Calculated properties

When the reaction Hf(SCH3)* + 3 F* → Hf vacancy + HfF3(SCH3)(g) at a top Hf atom (originally bonded to 6 F; already out on the surface, 6.3 Å from its lattice site) on surface-fluorinated monoclinic HfO₂(-111) (F coverage: 18.3 atoms/nm²) (in a rebuilt form of the surface, 1.31 nm² cell) is calculated with rev-vdW-DF2//r2SCAN+rVV10 (remark: not checked against measurements; the surface has many rebuilt forms, and lower ones may exist; the surface is metastable, as it has a lower form), the ΔE_des of the etch product is 1.88 eV.